Pb<sub>4</sub>GeTe<sub>5</sub> in I4 by mBEEF (remark: doubtful: it includes the strain energy of another functional's geometry) -> E<sub>form</sub> -0.32 eV atom⁻¹
Nb<sub>2</sub>Ti<sub>2</sub>BiSb in I4mm by HSE06 (remark: without LO-TO splitting) -> ω<sub>max</sub>(Γ) 293 cm^-1
LiNbO3-type ZnGeO3 in R3c by PBEsol -> average electron effective mass 0.22 mₑ
CaCuO<sub>2</sub> in P2<sub>1</sub>/m, under 2 GPa pressure by r2SCAN -> unit cell dimension a 3.460 angstrom, unit-cell parameter b 4.388 angstrom, lattice parameter c 6.606 angstrom, mass density 4.634 g/cc, mean nearest-neighbor separation 1.950 angstrom